First-principles data

When a free-standing 1.19 nm thick (0001) film of Co (space group P63/mmc) (6 atomic layers, with 9.6 H atoms/nm² adsorbed in an ordered layer on the top face) is calculated with r²SCAN on rescaled PBEsol geometries (remark: not checked against measurements), the surface binding energy per adsorbed H atom with respect to ½ H2 (negative if favourable, not ZPE-corrected) is -0.49 eV.